Computed values

Pb3CdS2Se2 (space group R-3m), (11-20) surface plane, t_film = 8.3 Å by HISS+SOC -> ionization potential 5.49 eV
CsO4Br (space group I41/amd), (001) surface, 7.4 Å film by PBEsol -> ionization potential 7.29 eV
Ca2Nb2O7 (space group C2/m), (110) surface, 16.4 Å film by PBEsol -> ionization potential 6.68 eV
Cr2Se2ClI (space group Pmm2), ultrathin sheet, 1-layer by HSEsol (remark: doubtful) -> ionization potential 6.69 eV
CaHgBr2 (space group R-3m), (11-20) surface, 10.4 Å film by PBEsol -> ionization potential 5.10 eV
lutetia (Lu2O3) (space group R-3c), (0001) surface plane, t_film = 9.8 Å by HSE06 -> ionization potential 4.35 eV
ZrTiI4, ultrathin sheet by HISS (remark: doubtful) -> ionization potential 4.55 eV
CaBiO3 (space group P21/c), (010) surface plane, t_film = 6.0 Å by TM -> ionization potential 5.60 eV
vanadium diselenide (VSe2), ultrathin sheet by HSE06 -> ionization potential 6.23 eV
LiBaP (space group P63/mmc), (11-20) surface plane, t_film = 11.2 Å by PBEsol -> ionization potential 2.99 eV
MgCdZn4O6 (space group C2/m), (100) surface plane, t_film = 6.5 Å by PBEsol -> ionization potential 5.47 eV
sodium zirconium chloride (Na2ZrCl6) (space group R-3), ultrathin sheet, 1-layer by r²SCAN+D3(BJ)-ATM -> ionization potential 8.56 eV